DFT results

tetragonal CsKCa2As2 [P4mm] by LDA+SOC => ΔEf -0.91 eV/atom
hexagonal Sc3SnN2 [P63/mmc] by r2SCAN => ΔEf -1.70 eV/atom
orthorhombic SrAg2SiTe4 [I222] by SOGGA => ΔEf -0.41 eV/atom
rhombohedral Ti2Co3Ag2 [R3m] by MACE-MPA-0 (machine-learned potential) => ΔEf 0.17 eV/atom
monoclinic Co2NiCu5 [C2/m] by r2SCAN (remark: doubtful: it includes the strain energy of another functional's geometry) => ΔEf 0.13 eV/atom
rhombohedral ZnPbSSe [R3m] by PET-OMAD-S (machine-learned potential) => ΔEf -0.48 eV/atom
orthorhombic W2Ru5Ni [Amm2] by PET-OMat-S (machine-learned potential) => ΔEf -0.08 eV/atom
orthorhombic AuAg3 [Pmm2] by SCAN+rVV10 => ΔEf -0.05 eV/atom
Rb2Ag2HfSe4 [C222] by LDA (remark: doubtful: it includes the strain energy of another functional's geometry) => ΔEf -0.96 eV/atom
tetragonal Ga4GeSb2Se [I-42m] by HSE06 => ΔEf -0.28 eV/atom
monoclinic Sr2ScInTe4 [P2/m] by LDA (remark: doubtful: it includes the strain energy of another functional's geometry) => ΔEf -1.19 eV/atom
Ni2P2O7 [C2/m] by r2SCAN => ΔEf -2.03 eV/atom
monoclinic Bi4SeSTe4 [C2/m], ordered, space group C2/m, 67% unlike pairs by LDA (remark: doubtful: it includes the strain energy of another functional's geometry) => ΔEf -0.26 eV/atom
tetragonal NiTa3Nb2Ru6 [P4mm] by PBEsol => ΔEf -0.22 eV/atom
cubic Ba2ScBiO6 [Fm-3m] by RPA@r²SCAN => ΔEf -2.70 eV/atom
Mg3S2Se [Cm] by PBEsol => ΔEf -1.34 eV/atom
Y6CP2S3 [C2/m] by r2SCAN => ΔEf -1.96 eV/atom
tetragonal V4FeS4 [I4/m] by r2SCAN => ΔEf -0.93 eV/atom
tetragonal Ag12Zn3Sn [P4/mmm] by r2SCAN (remark: doubtful: it includes the strain energy of another functional's geometry) => ΔEf 0.02 eV/atom
monoclinic AlTeS [P21/c] by LDA (remark: doubtful: it includes the strain energy of another functional's geometry) => ΔEf -0.81 eV/atom
rhombohedral Al2W3 [R-3m] by PET-OMAD-S (machine-learned potential) => ΔEf 0.07 eV/atom
tetragonal ZrIn2Ga [I4/mmm] by HSE06 => ΔEf -0.41 eV/atom
orthorhombic InBPSb [Pmmm] by PET-OMAD-S (machine-learned potential) => ΔEf 0.89 eV/atom
trigonal PtCoNi [P3m1] by AM05 (remark: doubtful: it includes the strain energy of another functional's geometry) => ΔEf 0.07 eV/atom